Computed values

crystal  symmetry  functional  V/N [Å³/atom]
Zr2Ge  I4/mcm  LDA  19.0